DFT results

| crystal | space group | theory | formation enthalpy [eV atom⁻¹] |
|---|---|---|---|
| K3AgF6 | P21/c | r2SCAN meta-GGA | -2.34 |
| La17Sn6VO36 | P1 | r2SCAN meta-GGA | -3.08 |